Calculations on scheelite-type BiF₄Li (gap: HSE06, wavelength: 589, thickness: 500) with an independent-particle absorption spectrum (r2SCAN, shifted to HSE06's gap) yield a Vd of 44.4.
Calculations on monoclinic lithium metatitanate with r2SCAN meta-GGA yield a computed E_gap of 3.57 eV.